Calculated properties

Q: What does r²SCAN give for the Σ3 (111)[1-10] symmetric tilt CSL boundary in CsCl-type RhAl with Rh substituted by Nb (solute coverage of one atom per 0.61 nm²) (remark: not checked against measurements)?
A: The energy change on moving the solute from a substitutional site in bulk RhAl to the most stable segregation site is -1.62 eV.